(C_O + H) near the a-SiO2/a-InGaZnO4 interface (model 2), in the amorphous InGaZnO4, 6.6 Å away from interface 1
functional: DFT-HSE06
remark: one site in one model; the passivant doesn't stay bonded at the defect
net spin moment (charge state 0): 1 μB
largest Hirshfeld spin of one atom, on C (charge state 0): 0.62 μB

baddeleyite (zirconia), substitutional Ge on the Zr site adjacent to an O vacancy, charge +1, spin 1/2, on the O site with 3 Zr at a mean 2.09 Å, about C1 symmetry, nucleus: O with 1 Ge at 1.82 Å and 2 Zr at 2.07 to 2.18 Å, 1.82 Å from the atom with the most spin
functional: DFT-HSE06
remark: this charge is never the stable one
isotropic ¹⁷O hyperfine coupling a: -43.2 MHz
axial ¹⁷O hyperfine coupling b (A∥ = a + 2b): -12.1 MHz
quadrupole coupling eQVzz/h of ¹⁷O: -3.88 MHz
field-gradient asymmetry η: 0.16
net spin on the atom (in its Voronoi cell): 0.074 electrons
net s spin on the atom (in its PAW sphere): 0.005 electrons

amorphous In-Ga oxide (In:Ga = 1:5), H atom (of a hydroxyl; nearest O at 1.019 and 1.54 Å; its O has Ga at 1.85 Å (which has 4 O), In at 2.12 Å (6 O)) at interstitial H (charge +1; as a hydroxyl; nearest metals Ga at 2.4 Å, Ga at 2.5 Å, In at 2.5 Å, Ga at 2.7 Å and Ga at 3.3 Å)
functional: LAK on r2SCAN geometries
remark: such values missed their lab check, which had only other elements; a learned potential made the glass
quadrupole coupling C_Q of ²H: 0.144 MHz
field-gradient asymmetry η: 0.23

tantalum carbide (TaC) [#225], free-standing (100) nanofilm (thickness 0.22 nm), 1-atomic-layer slab
functional: RPBE on rescaled r2SCAN geometries
remark: this method missed its lab check on elements' work functions
work function: 4.45 eV

aqueous [Mn(C3H2O4)2(H2O)2]²⁻ ion, octahedral, sextet, ligand bound by 4 carboxyl O; ligand, in any protonation state: malonate
functional: B3LYP-D4/C-PCM with no outer waters
O-H bond length of the most positive H: 0.970 Å
zero-point energy: 405.5 kJ/mol
coordination number of Mn: 6

corundum (alumina), substitutional Ta on the Al site, defect conc. 1E20/cm³, zero charge, 2 unpaired e⁻, directional avg.
functional: PBEsol (partly with r2SCAN force constants) + T-matrix and Boltzmann transport
remark: the same calculation in r2SCAN missed its lab check; leaves out scattering by the defect's spin or reorientation; may not be converged in the phonon mesh; sensitive to a small gap between the defect's levels
lattice thermal conductivity at 300 K (free paths limited by boundaries to 20 nm): 10.0 W/(m K)
lattice thermal conductivity at 300 K (free paths limited by boundaries to 100 nm): 14.3 W/(m K)
lattice thermal conductivity at 300 K (free paths limited by boundaries to 1000 nm): 19.2 W/(m K)

amorphous In-Zn-O with In:Zn = 1:1, O atom (bonded to 2 In and 2 Zn; 3.05 Å from the defect) at an O vacancy holding one H (charge +1; as H on metal; the missing O was bonded to 1 In and 2 Zn; nearest metals Zn at 1.8 Å, In at 2.1 Å, Zn at 2.4 Å, Zn at 3.4 Å and Zn at 3.5 Å)
functional: LAK on r2SCAN geometries
remark: such values missed their lab check; a learned potential made the glass; the structure isn't a minimum in HSE06
quadrupole coupling C_Q of ¹⁷O: 1.42 MHz

HfZrO4 [Pc], Al on Zr's site next to La on Hf's site, polar orthorhombic phase, Hf and Zr in alternate (001) planes, charge -1, spin 1/2, about C1 symmetry, nucleus: O with 1 Al at 1.88 Å, 1 Hf at 2.11 Å, 1 O at 2.11 Å and 1 La at 2.49 Å, with the most spin
functional: r2SCAN on HSE06 geometries
remark: this charge is never the stable one
quadrupole coupling eQVzz/h of ¹⁷O: -6.98 MHz
net spin on the atom (in its Voronoi cell): 0.466 electrons

bare Rh(111) substrate, ordered monolayer of the alkyne C8H6 (R-C≡CH → RCC* + ½ H2, R = phenyl), 3.22 molecules/nm², 1 per cell
functional: r2SCAN+rVV10 on rev-vdW-DF2 geometries
remark: not checked against measurements
reaction energy per molecule (from the uncoated surface and the gas, negative if favourable): -2.62 eV
work function of the uncoated surface: 5.25 eV

cobalt (Co) [#194], [10-11] tensile deformation with full transverse and shear relaxation
functional: DFT-PBEsol
strain energy (at 1% tensile strain): 1.0 meV/atom
strain energy (at 2.5% tensile strain): 5.9 meV/atom
strain energy (at 5% tensile strain): 22.5 meV/atom
strain energy (at 6.2% tensile strain): 34.1 meV/atom
strain energy (at 7.5% tensile strain): 47.4 meV/atom
strain energy (at 8.1% tensile strain): 54.2 meV/atom

clean β-Ga2O3(010) surface, Al atom (in AlCl2; bonded to 2 Cl, and to 2 O of the surface) of reacted AlCl3 (split into AlCl2 (on Ga and O) and Cl (on Ga)), adsorbate coverage of 0.73 per nm²
functional: PBEsol ΔSCF on r2SCAN+rVV10 geometries
remark: not checked against measurements; the surface is metastable, as it has a lower form; other products may be lower
core-level Al 2p3/2 binding-energy shift (relative to Al bonded to 3 Cl in gaseous AlCl3): -1.82 eV

amorphous oxide with a metal composition of In:Ga:Zn = 3:2:1, O atom (bonded to 2 In and 1 Ga at 1.85 to 2.24 Å), quenched, defect-free, sample ID 4
functional: HSE06 on r2SCAN geometries
remark: such values missed their lab check; a learned potential made the glass
quadrupole coupling C_Q of ¹⁷O: 5.30 MHz

clean (100) surface of molybdenum, recoil ejection of Mo from the surface, θ = 25° from the outward normal, φ random over open azimuths, highest atom Mo with 9 Mo-Mo surface bonds, E_R = 8.699 eV, 0.79 nm² cell, T = 0 K, one trajectory
functional: r2SCAN molecular dynamics
rise of the Mo (at 148.22 fs): 3.55 Å
rise of the Mo (at 186.66 fs): 4.03 Å
rise of the Mo (at 235.38 fs): 4.50 Å

amorphous In-Ga oxide (In:Ga = 2:1), Ga atom (bonded to 4 O; to 5 O without the defect; 3.99 Å from the defect) at an O vacancy holding one H (charge -1; as H on metal; the missing O was bonded to 1 In and 2 Ga; nearest metals Ga at 1.7 Å, Ga at 1.9 Å, In at 1.9 Å, In at 3.2 Å and In at 3.3 Å)
functional: LAK on r2SCAN geometries
remark: such values missed their lab check; a learned potential made the glass; it may ionize in a larger cell; metals trap two of the electrons, and in HSE06 such forms are almost never as stable as charge +1
quadrupole coupling C_Q of ⁷¹Ga: -15.5 MHz

the aqueous cleavage of the B-O bond of [BF3-OSiH3]⁻ (a cluster model of borosilicate glass) by acid hydrolysis with H3O⁺, 3 further explicit waters, etchant at 1 mol/L, direct path with no adduct
functional: DLPNO-CCSD(T)/CBS//B3LYP-D4 plus ωB97M-V/SMD solvation
remark: this method missed its lab check
Gibbs energy of the reactant complex relative to the separated reactants (25 °C): 20.1 kJ/mol
Gibbs energy of the transition state relative to the separated reactants (B-O forms, B-O breaks and H transfer, 25 °C): 95.0 kJ/mol
Gibbs energy of the product complex relative to the separated reactants (25 °C): 23.1 kJ/mol

AlMe2(OiPr) adsorbed on a free monolayer of WSe2, coverage 0.66 per nm², intact
functional: r2SCAN+rVV10
remark: not checked against measurements; counts from the monomer, though the vapour can be largely dimers
adsorption energy (negative if bound): -0.67 eV

divanadium nitride (V2N) [#162], Mo in solid solution, rich limits from the elemental reference phases or the onset of spontaneous vacancy formation, neglecting secondary compound phases
functional: DFT-r2SCAN
remark: this method missed its lab check; this route is in doubt
equilibrium activation energy of diffusion by V vacancies, from its most stable site (V-rich): 5.25 eV
equilibrium activation energy of diffusion by V vacancies, from its most stable site (N-rich): 3.61 eV

4H-silicon carbide, C-on-Si antisite defect adjacent to a Si-on-C antisite defect, charge-state-specific ground-state geometry
functional: DD-r2SCAN
remark: not checked against measurements
relaxation volume (charge +1, Fermi level at the valence band top): 3.8 Å³
relaxation volume (charge +1, Fermi level at the conduction band bottom): 4.2 Å³
slope of the formation energy with tensile biaxial strain in the (001) plane (charge +1, Fermi level at the valence band top): -91 meV/%
slope of the formation energy with tensile strain under uniaxial stress along [100] (charge +1, Fermi level at the valence band top, minimum over orientations): -71 meV/%
slope of the formation energy with tensile strain under uniaxial stress along [100] (charge +1, Fermi level at the valence band top, maximum over orientations): 32 meV/%

α-cristobalite SiO2(101) with 4.9 single silanols per nm², C atom (in C7H9Mn; bonded to 3 H and C) of the adsorbed product of the step O-H* + Mn(EtCp)2 → O-Mn(EtCp)* + EtCpH, coverage 0.61 per nm²
functional: HSE06 ΔSCF on r2SCAN+rVV10 geometries
remark: its lab check passed, but had no case like this; the product may have lower forms
core-level C 1s binding energy (from the vacuum level of the adsorbate-free surface, calibrated to one measured line): 289.81 eV

P-for-Si substitution at a Si dangling bond with three N back-bonds near the interface of Si3N4 on polar Al0.25Ga0.75N surfaces, 1.0 Å from the N-face Al0.25Ga0.75N (000-1) interface (interface 2) into the amorphous Si3N4
functional: DFT-HSE06
remark: one site in one model
net spin moment (charge state -1): 1 μB
length of the P atom's shortest bond, to N (charge state -1): 1.714 Å
intrinsic atomic orbital (IAO) charge of the P atom (charge state -1): 0.66 e
largest Hirshfeld spin of one atom, on P (charge state -1): 0.61 μB

the aqueous cleavage of the Si-Si bond of SiH(OSiH3)(SiH3)-SiH3 (a cluster model of silicon's native oxide) by OH⁻ with N(CH3)4⁺, 3 further explicit waters, etchant at 1 mol/L, its parts already together, associative path
functional: ωB97M-V/SMD//B3LYP-D4
remark: this method missed its lab check
Gibbs energy of the reactant complex relative to the separated reactants (25 °C): 24.4 kJ/mol
Gibbs energy of the first intermediate relative to the separated reactants (adduct, 25 °C): -1.6 kJ/mol
Gibbs energy of the second transition state relative to the separated reactants (Si-Si breaks, 25 °C): 3.6 kJ/mol
Gibbs energy of the second intermediate relative to the separated reactants (with the bond broken and a new group on the center, 25 °C): -8.2 kJ/mol
Gibbs energy of the product complex relative to the separated reactants (25 °C): -113.2 kJ/mol

(001) SnF4, reaction Sn(Me2amd)3* + F* → Sn vacancy + SnF(Me2amd)3(g) (Me2amd = N,N'-dimethylacetamidinate) at a top Sn atom (originally bonded to 6 F), 1.65 nm² surface cell
functional: HSE06-D3(BJ)//r2SCAN+rVV10
remark: not checked against measurements; a state may be metastable
desorption energy of the etch product: 4.62 eV

Si(100)-(2×1) slab with one H per dimer atom, after 5.1 HF molecules per nm² are adsorbed, removal of one surface atom as SiF3(g), 1.18 nm² surface cell
functional: RPBE//r2SCAN+rVV10
remark: not checked against measurements; a rebuilt layer, which a real surface needn't reach; an upper bound
removal energy (at the easiest site found, with any ligands taken from the surface): 2.63 eV

reaction Ni(CH3C(O)CHC(CH2)O)(acac)* → Ni(acac)* + CH3C(O)CHC(CH2)O* on Al-terminated Ni2Al3(10-11), acac: acetylacetonate
functional: r2SCAN+rVV10//rev-vdW-DF2
remark: this method puts whole depositions too far uphill
reaction energy (each species adsorbed separately): -1.99 eV

InGaZnO4 glass, one Ar atom, at one cell's bottleneck, in a ring of 3 Ga, 1 In, 1 Zn and 5 O atoms, centred 1.09 Å from the nearest atom of the undisturbed glass, closest contact Ar to O 2.53 Å, at the transition state
functional: r2SCAN+rVV10
remark: a learned potential made the glass; bonds of the glass change; a lower path may be missing; the top is approximate, as no saddle converged
Bader charge of Ar: -0.05 e
largest displacement of an atom of the glass: 1.62 Å
strain energy of the glass: 2.20 eV
strain energy that stays once the gas is removed: 0.77 eV

phosphorus substituting for silicon with added hydrogen close to the interface between HfO2 and Si(001), 8.5 Å deep in Si, interface 1, top HfO2/Si(001) interface
functional: HISS
remark: one site in one model; the passivant doesn't stay bonded at the defect; not checked against measurements
passivation reaction energy (negative if exothermic) exchanging atoms with H2 molecules (Fermi level at mid-gap of Si): 1.39 eV

gas-phase proton-transfer reaction IrF6 + CH3CH2OH → Ir(CH3CH2O)F5 + HF
functional: transition-state theory with Eckart tunneling on ωB97M-V//ωB97X-D3(BJ)
remark: this method missed its lab check on rates; strong spin-orbit coupling is left out
log10 of the reaction probability per collision (100 °C, high-pressure limit): -13.0
log10 of the reaction probability per collision (200 °C, high-pressure limit): -11.0
log10 of the reaction probability per collision (300 °C, high-pressure limit): -9.6
log10 of the reaction probability per collision (400 °C, high-pressure limit): -8.6

the reaction Hf(CH3O)(MeCp)2N* + H* → Hf(MeCp)2N* + CH3OH* on Hf/N-terminated HfN(100)
functional: r2SCAN+rVV10//rev-vdW-DF2
remark: this method puts whole depositions too far uphill; an adsorbate's ring lies on the surface, and has nearly left its metal
reaction energy (each species adsorbed separately): 1.76 eV

reaction Mo(C6H6)2(g) + 2/3 Si3H8(g) → MoSi2(s) + 2 C6H6(g) + 8/3 H2(g)
functional: optB88-vdW//rev-vdW-DF2
remark: this method missed its lab check, putting depositions too far uphill
electronic reaction energy: -3.08 eV
reaction free energy with each gas at 1 bar (200 °C): -4.77 eV
reaction free energy with each gas at 1 bar (300 °C): -5.10 eV
reaction free energy with each gas at 1 bar (400 °C): -5.43 eV

gas-phase dissociative ionization e⁻ + SiF2(OSiMe3) → SiF(OSiMe3)⁺ + F + 2 e⁻
functional: CCSD(T)//ωB97X-D3(BJ)
remark: not checked against measurements
thermochemical threshold energy at 0 K: 13.69 eV

hydrogen loss from adsorbed SiHC(CH3)(NCH3)2 (SiHC(CH3)(NCH3)2* → SiC(CH3)(NCH3)2* + H*) on the Ni/Si-terminated NiSi(010) slab with bulk axes b < a < c
functional: harmonic transition-state theory on optB88-vdW//rev-vdW-DF2
remark: the same calculation in rev-vdW-DF2 missed its lab check on barriers; the surface itself rearranges
log10 of the forward rate constant in s⁻¹ (200 °C): 7.3
log10 of the forward rate constant in s⁻¹ (300 °C): 8.3
log10 of the forward rate constant in s⁻¹ (400 °C): 9.1

AlGa7As8 [#216], substitutional Ba on the Ga site, ordered-alloy host, Wyckoff position 24g, coordinated by 4 As atoms (mean bond length 2.46 Å)
functional: DFT-r2SCAN
Bader charge of the Ba atom (defect charge +1): 1.28 e
Bader charge of the Ba atom (defect charge 0): 1.28 e
Bader charge of the Ba atom (defect charge -1): 1.28 e